DFT results

| crystal | symmetry | system | theory | remark | result |
|---|---|---|---|---|---|
| VNi2Ga (110) surface | P4/mmm | 3.7 Å thick film | GAM | - | density of states N(E) averaged over approximately EF ± 0.2 eV 1.174 states/eV per atom |
| Pt2SSe2Te | Pm | As_Te defect (site 2 of 2), substitution level 1/4 | r²SCAN | - | density of states N(E) averaged over approximately EF ± 0.4 eV 0.196 states/eV per atom |
| Sc5NO5 | C2/m | - | PBEsol | - | cell volume per atom 11.4 Å³ per atom |
| CaMoO4 | C2/c | Re substituting for Mo, 1 in 4 | HSE06 | - | unit-cell edge length a 5.242 Å; unit-cell parameter c 11.48 Å; mean dopant-site bond length (CN = 4) 1.777 Å; volumetric strain based on volume per atom 0.221 % |
| FePdNi3 (100) surface | P-1 | 8.2 Å thick film | r²SCAN | - | density of states N(E) averaged over approximately EF ± 0.2 eV 0.682 states/eV per atom; spin polarization around the Fermi energy -59.14 %; maximum local spin moment 3.319 μ_B |
| FeIr2Rh | I-4m2 | (100) surface, 7.5 Å film | PET-OMat-S (machine-learned potential) | - | surface energy γ 2.65 J/m2 |
| ScBiSb2Se6 | Cm | nanosheet, 2L | HISS | doubtful | CBM depth below vacuum 4.36 eV |
| Sn5Ge5Si2 | Pm | C_Ge defect (next to 2 Ge and 2 Sn), substitution level 1/10 | HSE12s | - | density of states N(E) averaged over approximately EF ± 0.4 eV 0.081 states/eV per atom |
| Ta4SnC2P | P-6m2 | (11-20) surface, 6.5 Å film | HSE06 | doubtful: it includes the strain energy of another functional's geometry | surface energy γ 2.45 J/m2 |
| Ti2Pd2In | P4/mbm | - | PET-MAD-S 1.6 (machine-learned potential) | - | cell volume per atom 17.0 Å³ per atom |
| Fe7Co2 (10-10) surface | P-3m1 | 13.7 Å thick film | HSE03 | - | calculated VBM–CBM gap 0.00 eV |
| In2AlSb3 | P1 | Zn_Al defect, substitution level 1/6 | LDA | - | density of states N(E) averaged over approximately EF ± 0.4 eV 0.397 states/eV per atom |
| Sc5BiSe4 | Immm | - | SevenNet-0 (machine-learned potential) | - | cell volume per atom 22.1 Å³ per atom |
| B20 CoSi | P213 | Ag_Si defect, 3.12% Ag substitution | LDA | doubtful | total spin magnetic moment of the cell 0.377 μ_B; maximum local spin moment 0.042 μ_B |
| VFe2S4 | Cm | - | r²SCAN | doubtful: a missing or small moment may come from starting with too little spin, or none | mass per unit volume 4.974 g/cc; mean nearest-neighbor separation 2.244 Å; unit-cell edge length a 11.74 Å; b-axis length 3.240 Å; unit-cell parameter c 5.645 Å; β angle of the conventional unit cell 115.3 degrees |
| BaSrTiSnO6 | F-43m | - | r²SCAN | - | mass per unit volume 6.185 g/cc; mean nearest-neighbor separation 2.155 Å; unit-cell edge length a 8.060 Å; mean nearest-neighbour (NN) distance of barium for a coordination number of 12 2.850 Å; mean nearest-neighbour (NN) distance of strontium for a coordination number of 12 2.850 Å |
| MnFe2Ni (11-20) surface | R-3m | 3.6 Å thick film | HISS | doubtful: it includes the strain energy of another functional's geometry | surface energy γ 0.72 J/m2 |
| Cd2CuP2O8 | P-1 | (001) surface, 6.5 Å film | rVV10+U+SOC | doubtful: it includes the strain energy of another functional's geometry | surface energy γ 0.53 J/m2 |
| Rh3Pt5 | I4/mmm | Ag_Pt defect (next to 6 Pt and 6 Rh), substitution level 1/20 | HSE06 | - | density of states N(E) averaged over approximately EF ± 0.4 eV 1.128 states/eV per atom |
| MgCdZn8Te10 | P1 | neutral Te vacancy (site 6 of 10), 40-atom cell | r²SCAN | - | average nearest-neighbor outward relaxation at the defect site -0.092 Å; largest displacement magnitude among host-lattice atoms 1.105 Å |
| Mn2Pd6Ag (100) surface | C2/m | 12.3 Å thick film | PBEsol | not the ground state | density of states N(E) averaged over approximately EF ± 0.2 eV 0.774 states/eV per atom; spin polarization around the Fermi energy 3.52 %; maximum local spin moment 4.143 μ_B |
| V2Al3 | C2/m | Ge_Al defect (14-fold site), 16.7% Ge substitution | optPBE-vdW | doubtful: the average over energy may be far from the value at the Fermi level itself, and can even change the other way | density of states N(E) averaged over approximately EF ± 0.4 eV 0.544 states/eV per atom |
| LaRhP | I41md | - | MS-PBEl | doubtful: it includes the strain energy of another functional's geometry | E_form -1.25 eV atom⁻¹ |
| CoPtCuAl5 | - | (110) film, about 8 Å thick | PBEsol | - | unit-cell edge length a 4.000 Å; b-axis length 13.71 Å; mean nearest-neighbor separation 2.531 Å; thickness t measured between outermost atomic centres 6.552 Å |